Calculated properties

ordered La2GaSi1.5Ge1.5 in C2, monoclinic by PET-OMAD-S (machine-learned potential) (remark: without LO-TO splitting) -> ω_max(Γ) 414 1/cm
KNaAg2C4N4 in P2/m, at 6 GPa by DFT-PBEsol -> volume per atom 15 Å³/atom
HfNi2Cu in P4/mmm by DFT-PBEsol (remark: without LO-TO splitting) -> ω_max(Γ) 242 1/cm
BaPt4Zn in F-43m, cubic by DFT (LDA) -> formation energy per atom -0.4 eV atom⁻¹
GeSi5 in I-4m2, tetragonal, -2% strain applied along the [110] axis by TASK -> calculated smallest direct gap 0.952 eV
Sn4RuP4 in P1, triclinic by PET-MAD-S 1.6 (machine-learned potential) -> Θ_D (elastic) 350.6 K
CsSnGaF6 in P1, -3.6% uniaxial strain along [001], other dimensions held by SG4 -> ΔE vs. the undeformed cell 2.580 meV/atom, stress along the uniaxial loading direction (positive for tension) -0.687 GPa
SrPb2O2F2 in C2/m, monoclinic by DFT-r2SCAN (remark: doubtful) -> harmonic average of the effective mass of holes over crystal directions 1.911 mₑ
CdSnSSe in P-6m2, hexagonal by mBEEF (remark: doubtful: the gap is so narrow that the bands may be inverted) -> effective mass of electrons 0.11 mₑ
ordered Mg0.5Hg0.5F2 in P4/mmm, tetragonal by BLYP -> formation energy per atom -2.8 eV atom⁻¹
RbScMnCl6 in P312, trigonal by DFT-HSE06 -> total magnetic moment per atom 0.6 μB per atom
MgNiPtZn in F-43m by DFT-r2SCAN (remark: doubtful: a missing or small moment may come from starting with too little spin, or none) -> formation energy per atom -0.5 eV atom⁻¹
NiPt4Al5 in P4/mmm by DFT-HSE06 -> calculated E_gap 0.0 eV
BaHfSe3 in R-3c by DFT-HSE06 -> density ρ 6.535 g cm⁻³, average nearest-neighbour interatomic distance 2.762 Å, lattice parameter a 7.431 Å, lattice parameter c 17.62 Å, average Se-site bond length (2 nearest neighbors) 2.642 Å
P4O2S2TeSe in Cm by LMBJ -> calculated E_gap 1.3 eV
HfTaSi2CGe3 in Cm, monoclinic by DFT (LDA) -> DOS within ~0.2 eV of E_F 0.398 states/eV per atom